{"formula": "trigonal Sc2O2S", "sg": "#164", "xc": "diffusion Monte Carlo on cohesion (with LDA's fixed nodes, against r2SCAN)", "diffusion Monte Carlo correction to the cohesive energy [eV per atom]": -0.08}